Simulation summary

Within DFT-PBEsol, SnCuPdAg (#119) is found to have a formation energy of -0.18 eV/atom.

Within r²SCAN+rVV10, TiMo$_{2}$Te$_{6}$ (#12) is found to have a formation energy of -0.41 eV/atom.

Within TM, Ga$_{2}$Rh$_{2}$Ge (#164) (remark: doubtful: the cell isn't fully relaxed) is found to have a formation energy of -0.53 eV/atom.

PtSrAs (#194) was studied in GAM, where its formation energy equals -0.69 eV/atom.

Within DFT (LDA), Nb2Cr3Mo (R-3m) is found to have a formation energy of 0.05 eV/atom.

Within DFT-PBEsol, Ga$_{2}$In (#227) is found to have a formation energy of 0.05 eV/atom.

chalcopyrite GaCuS$_{2}$ (#122) was studied in DFT-PBEsol, where its formation energy equals -0.62 eV/atom.

Within r²SCAN+SOC, ZnRhY (#63) is found to have a formation energy of -0.74 eV/atom.

Mn$_{2}$Ca$_{2}$Ge$_{2}$C (#12) was studied in DFT-r2SCAN (remark: doubtful: the run may have ended in a false, metastable or unconverged electronic or spin state), where its formation energy equals -0.39 eV/atom.

Within MS1, ordered Hg$_{0.5}$Zn$_{0.5}$Se$_{0.75}$Te$_{0.25}$ (#115) is found to have a formation energy of -0.41 eV/atom.

CuNiZrSi$_{2}$ (#119) was studied in DFT-PBEsol, where its formation energy equals -0.75 eV/atom.

Ta2NbIn (P4/mmm) was studied in DFT-r2SCAN, where its formation energy equals -0.01 eV/atom.

Sc2AgF8 (C2/m) was studied in mBEEF (remark: doubtful: it includes the strain energy of another functional's geometry), where its formation energy equals -3.33 eV/atom.

Within DFT-PBEsol, K2SnBrI3 (Immm) is found to have a formation energy of -1.24 eV/atom.

Ag$_{3}$Mg (#47) was studied in SevenNet-0 (machine-learned potential), where its formation energy equals -0.14 eV/atom.

Within WC, ordered BaZn$_{0.5}$Cd$_{1.5}$O$_{3}$ (#5) is found to have a formation energy of -1.75 eV/atom.

Within DFT-r2SCAN, SnGaAl$_{5}$ (#123) is found to have a formation energy of 0.20 eV/atom.

H$_{4}$SnNBr$_{3}$ (#146) was studied in rVV10 (remark: doubtful: it includes the strain energy of another functional's geometry), where its formation energy equals -0.73 eV/atom.

Within r²SCAN+rVV10, OsPdAs (F-43m) is found to have a formation energy of 0.14 eV/atom.

Sr2Au2Zn3Si3 (C2) was studied in DFT (LDA), where its formation energy equals -0.42 eV/atom.

Within DFT-PBEsol, Sn$_{5}$C$_{3}$ (#121) is found to have a formation energy of 0.85 eV/atom.

Within MACE-MPA-0 (machine-learned potential), SnAgSr (#194) is found to have a formation energy of -0.49 eV/atom.

Within DFT-HSE06, KS$_{8}$ (#119) is found to have a formation energy of -0.04 eV/atom.

Within rev-vdW-DF2, NiPt$_{2}$W (#139) is found to have a formation energy of -0.25 eV/atom.